We ran r2SCAN meta-GGA on MnFePt₃ (space group C2/c) and found that its maximum spin moment within an atomic sphere is 3.94 Bohr magnetons. When TlMnAs₃S₆ (space group P31c) is calculated with r2SCAN meta-GGA, the maximum spin moment within an atomic sphere is 4.34 Bohr magnetons and the relative energy of the lowest-lying non-altermagnetic spin structure (lowest altermagnet taken as zero) is -0.2 meV per magnetic atom. We ran r2SCAN meta-GGA on Fe₂Rh₆Ir (space group C2/m) and found that its maximum spin moment within an atomic sphere is 3.27 Bohr magnetons. When CoPd₃O₆ (space group Cmmm) is calculated with r2SCAN+U, the maximum spin moment within an atomic sphere is 2.64 Bohr magnetons. We ran r2SCAN+U on AgNpO2(SeO3) (space group P21/c) and found that its maximum spin moment within an atomic sphere is 1.61 Bohr magnetons and its relative energy of the lowest-lying non-altermagnetic spin structure (lowest altermagnet taken as zero) is -0.1 meV per magnetic atom. When Nb₂Fe₃Al (space group P6₃/mmc) is calculated with r2SCAN meta-GGA, the maximum spin moment within an atomic sphere is 2.29 Bohr magnetons and the relative energy of the lowest-lying non-altermagnetic spin structure (lowest altermagnet taken as zero) is -262 meV per magnetic atom. We ran r2SCAN meta-GGA on Ti₄Pd₂Pt₃ (space group C2/m) and found that its maximum spin moment within an atomic sphere is 0.57 Bohr magnetons. We ran r2SCAN meta-GGA on CrPt₈Cu₂ (space group C2/m) and found that its maximum spin moment within an atomic sphere is 3.03 Bohr magnetons. We ran r2SCAN+U on manganous fluoride (space group P4₂/nmc) and found that its maximum spin moment within an atomic sphere is 4.31 Bohr magnetons. When MnF2 (rutile, P42/mnm) is measured, the ordered moment is 5 μB (for Mn). When Hf₅CoRh₄ (space group P4/mmm) is calculated with r2SCAN meta-GGA, the maximum spin moment within an atomic sphere is 1.66 Bohr magnetons. We ran r2SCAN meta-GGA on Fe₂CoIr₅ (space group I4/mmm) and found that its maximum spin moment within an atomic sphere is 3.15 Bohr magnetons. When Ni₂RhIr (space group I4̄m2) is calculated with r2SCAN meta-GGA, the maximum spin moment within an atomic sphere is 0.40 Bohr magnetons. We ran r2SCAN meta-GGA on Zr₁₀VBi₅ (space group I422) and found that its maximum spin moment within an atomic sphere is 1.77 Bohr magnetons. We ran r2SCAN meta-GGA on CsRbZnF₅ (space group Pmmm) and found that its maximum spin moment within an atomic sphere is 0.30 Bohr magnetons. When Li₄FeIrO₆ (space group C2) is calculated with r2SCAN+U, the maximum spin moment within an atomic sphere is 3.93 Bohr magnetons. When MnPdRhSe₄ (space group Cm) is calculated with r2SCAN meta-GGA, the maximum spin moment within an atomic sphere is 4.09 Bohr magnetons.